{"formula": "rhombohedral Fe2BiAsO6", "sg": "R3", "xc": "PBEsol", "enthalpy of formation [eV/atom]": -1.2}
{"formula": "Bi2As2SeTe2S3", "case": "freestanding sheet", "xc": "PBE0@PBE", "computed direct gap Eg,dir [eV]": 1.877}
{"formula": "hexagonal TiCoSi (titanium cobalt silicide)", "sg": "P-62m", "xc": "PET-OMat-S (machine-learned potential)", "volume [Å³/atom]": 13}
{"formula": "Sb4STe5", "sg": "Pm", "case": "+3% uniaxial strain along [001], other dimensions held", "xc": "PBE0", "computed band gap [eV]": 1.1}